DFT results

crystal; space group; case; theory; distance from Si to its nearest atom (in the bulk, charge -1) [Å]; Löwdin charge of Si (in the bulk, charge -1) [e]
AlAs; F-43m; Si on As's site at the Al core of the 30° Shockley partial, Burgers vector 1/6⟨112⟩, line along ⟨110⟩, glide plane (111), core structure: glide set, with its core atoms paired along the line, one defect per 16.1 Å of line; DFT-r2SCAN; 2.40; -0.43